Calculated properties

Nb2Ti3C5 in R-3m / r²SCAN / unit cell dimension a: 3.110 Å / unit cell dimension c: 37.97 Å
Ir2Al3 in P-3m1, neutral Kr interstitial, 45-atom cell / r²SCAN / largest atomic shift in the host crystal: 2.965 Å
HfTi2C in Cmmm, (100) surface, 4.6 Å film / BLYP (remark: doubtful: it includes the strain energy of another functional's geometry) / E_surf: 1.55 J/m²
Ag3AsO4 in R3c, Au substituting for Ag, 1 in 12 / GGA-PBEsol (remark: doubtful: the result may have an error that comes from the set-up or the analysis) / average bond length at the dopant site (4 nearest neighbors): 2.469 Å
LiAuP2 in C2/m, Zn substituting for Au, 1 in 12 / r²SCAN (remark: doubtful) / energy of substitution: 0.77 eV
MgPd5Zn2(100) slab in I4/mmm, 4.1 Å film / HSE06 / DOS near E_F (about ±0.2 eV): 0.105 states/eV per atom
Hf2Zr3S7Se3, sheet / HSE12s / theoretical largest energy gap near the Fermi level: 1.605 eV / theoretical ε(lowest unoccupied) − ε(highest occupied): 1.605 eV
Y3BiTe2 in C2/m, (010) surface, 13.0 Å film / r²SCAN / average nearest-neighbor distance ⟨d_NN⟩: 3.070 Å / separation of the film's two opposite outermost atomic planes: 11.29 Å / minimum atomic pair distance r_min: 2.986 Å
Na2TlBiI6 in R3, neutral Na vacancy (site 1 of 2), 30-atom cell, from the pure elements / SevenNet-l3i5 (machine-learned potential) / E_f: 2.29 eV
Fe3Ni3Pd2 in Cmmm / GGA-PBEsol / mean interatomic distance between nickel and its 12 nearest neighbouring atoms: 2.562 Å
RbKCaH4(100) slab in I4mm, 11.0 Å film / HSE12s / theoretical electronic band gap: 3.93 eV
LuPo in Fm-3m, (110) surface, 13.0 Å film / HSE06 (remark: doubtful: it includes the strain energy of another functional's geometry) / E_surf: 0.44 J/m²